DFT results

| crystal | symmetry | case | method | remark | result |
|---|---|---|---|---|---|
| Cu2KNaTe2 (11-20) | P-3m1, #164 | 8.8 Å film | SCAN+rVV10 | - | E_vac − E_CBM 2.56 eV |
| ClF3K2Pd | Amm2, #38 | neutral Cl vacancy defect (Vac(Cl)), 28-atom cell | r²SCAN | - | average outward displacement of the defect's nearest neighbors -0.020 Å; maximum host-atom displacement 0.291 Å |
| NZn3Zr3 | Fd-3m, #227 | Hf at the Zr position (Hf(Zr)), 1 in 12 | r²SCAN | - | substitutional energy 0.14 eV |
| AlCl6Fr2Na (110) | Fm-3m, #225 | 7.3 Å film | HSE | - | calculated smallest direct gap 5.141 eV |
| Mg2GaAl2InO8 | Cm | - | RS-DDH | - | strong-absorption onset (α = 10 μm⁻¹) 6.512 eV; power reflection coefficient at 589 nm 6.763 %; refractive index at 589 nm 1.703; 589 nm extinction coefficient 0.000; refractive index at 193 nm 1.950; 193 nm extinction coefficient 0.140 |
| La2SeS | P4/mmm | Te substituting for S, 1 in 8 | r²SCAN | - | a 4.273 Å; cell parameter along the c axis 6.042 Å; mean dopant-site bond length (CN = 6) 3.185 Å; relative change in mean atomic volume 1.982 % |
| Se6Sn2V | R-3, #148 | - | PET-OMat-S (machine-learned potential) | not the ground state; doubtful: it includes the strain energy of another functional's geometry | E_form -0.40 eV/atom |
| F2OSn2 | C2/m, #12 | neutral O vacancy defect (Vac(O)), 30-atom cell | r²SCAN | - | calculated largest eigenvalue gap in the neighborhood of the Fermi level 1.565 eV; calculated ε(lowest unoccupied) − ε(highest occupied) 1.565 eV |